Simulation summary

[transition-state theory on r2SCAN+rVV10] amorphous Si3N4 surface with 4.3 F atoms and 4.3 NH groups per nm², reaction BuSH → SBu* + H* (by S-H scission, opening one of the surface's Si-N bonds; BuSH = butanethiol), 1.16 nm² surface unit cell, gas-phase pressure of 10 Pa (remark: this method missed its lab check on sticking probabilities; its edge-sharing tetrahedra may be unusually reactive; one patch of a glass that a learned potential made; the slab has a lower form): Arrhenius parameter Ea for the rate constant from the adsorbed state at 250 °C = 0.90 eV, log10 A (s⁻¹), reaction from the adsorbed state, 250 °C = 11.8, base-10 logarithm of the unimolecular rate constant from the adsorbed state in s⁻¹ at 250 °C = 3.1, log10 kr (reverse reaction, kr in s⁻¹) at 250 °C = 5.0, log10 of the forward rate per site in s⁻¹ at 250 °C, ignoring the reverse reaction = -3.6
[transition-state theory on rev-vdW-DF2//r2SCAN+rVV10] methylated amorphous SiO2 (a model of SiOCH), with 2.8 Si-CH3 and 1.4 OH per nm², reaction O-H* + Ru(dmpd)2 → O-Ru(dmpd)* + Hdmpd (Ru(dmpd)2 = bis(2,4-dimethylpentadienyl)ruthenium) at a full inhibitor layer of acetic acid (bound by AcOH + OH* → C2H3O2* + H2O; 0.7 per nm²), 1.45 nm² cell, gas at 10 Pa (remark: not checked against measurements; a higher saddle may lie on the way; from a constrained structure, not a true saddle; one patch of a glass that a learned potential made; the slab may have a lower form; the true top may be higher; with estimated vibrations): Arrhenius parameter Ea for the rate constant from the adsorbed state at 250 °C = 2.59 eV, base-10 logarithm of the unimolecular rate constant from the adsorbed state in s⁻¹ at 250 °C = -10.6, log10 kr (reverse reaction, kr in s⁻¹) at 250 °C = 10.5, log10 of the reaction probability at 250 °C = -25.2
[transition-state theory on optB88-vdW//r2SCAN+rVV10] Ru(0001) (clean surface), reaction RuCp2 → C10H9Ru* + H* (by C-H scission; RuCp2 = bis(cyclopentadienyl)ruthenium) at a full inhibitor layer of bis(dimethylamino)dimethylsilane (bound by SiMe2(NMe2)2 → SiC6H17N2* + ½ H2; 1.9 per nm²), 1.57 nm² surface unit cell, gas-phase pressure of 10 Pa (remark: not checked against measurements; an unconfirmed saddle; the inhibitors move aside, over an unknown barrier; with estimated vibrations): Arrhenius parameter Ea for the rate constant from the adsorbed state at 250 °C = 1.38 eV, base-10 logarithm of the unimolecular rate constant from the adsorbed state in s⁻¹ at 250 °C = -1.2, log10 kr (reverse reaction, kr in s⁻¹) at 250 °C = 7.7, log10 of the reaction probability at 250 °C = -10.1
[transition-state theory on optB88-vdW//r2SCAN+rVV10] amorphous Al2O3 surface with an OH density of 7.2 nm⁻², reaction OH* + aniline → NHPh* + H2O, 1.11 nm² surface unit cell, gas-phase pressure of 10 Pa (remark: r2SCAN+rVV10 missed its lab check on sticking probabilities; one patch of a glass that a learned potential made; the slab has a lower form): Arrhenius parameter Ea for the rate constant from the adsorbed state at 250 °C = 1.48 eV, base-10 logarithm of the unimolecular rate constant from the adsorbed state in s⁻¹ at 250 °C = -1.7, log10 kr (reverse reaction, kr in s⁻¹) at 250 °C = 8.2, log10 of the reaction probability at 250 °C = -6.3
[transition-state theory on r2SCAN+rVV10] amorphous HfO2 with 6.7 OH per nm², reaction O-H* + Ru(C6H6)(chd) → O-Ru(C6H6)(chd·H)* (Ru(C6H6)(chd) = (benzene)(1,3-cyclohexadiene)ruthenium), 1.19 nm² cell, gas at 10 Pa (remark: this method missed its lab check on sticking probabilities; a lower path may exist; one patch of a glass that a learned potential made): Arrhenius parameter Ea for the rate constant from the adsorbed state at 250 °C = 1.15 eV, log10 A (s⁻¹), reaction from the adsorbed state, 250 °C = 11.5, base-10 logarithm of the unimolecular rate constant from the adsorbed state in s⁻¹ at 250 °C = 0.4, log10 kr (reverse reaction, kr in s⁻¹) at 250 °C = 6.8, log10 of the forward rate per site in s⁻¹ at 250 °C, ignoring the reverse reaction = -2.3
[transition-state theory on optB88-vdW//r2SCAN+rVV10] W(110) (clean surface), reaction Hf(MeCp)2Me(OMe) → C14H19HfO* + H* (by C-H scission; Hf(MeCp)2Me(OMe) = methoxo(methyl)bis(methylcyclopentadienyl)hafnium) at a full inhibitor layer of bis(dimethylamino)dimethylsilane (bound by SiMe2(NMe2)2 → SiC4H12N* + C2H6N*; 1.3 per nm²), 1.48 nm² surface unit cell, gas-phase pressure of 10 Pa (remark: not checked against measurements; the inhibitors move aside, over an unknown barrier; with estimated vibrations): Arrhenius parameter Ea for the rate constant from the adsorbed state at 250 °C = 1.14 eV, base-10 logarithm of the unimolecular rate constant from the adsorbed state in s⁻¹ at 250 °C = -0.3, log10 kr (reverse reaction, kr in s⁻¹) at 250 °C = 4.5, log10 of the reaction probability at 250 °C = -10.9